DFT results

crystal & symmetry & functional & result \\
\hline
tetragonal Ag$_8$Pd & I4/mmm, no. 139 & DFT (r2SCAN) & resistivity × MFP, worst axis 14.1 ×10⁻¹⁶ Ω m² \\
hexagonal Pd$_6$BaSb$_4$ & P$\bar{6}$m2, no. 187 & DFT (r2SCAN) & mean atomic volume 20.3 Å3/atom \\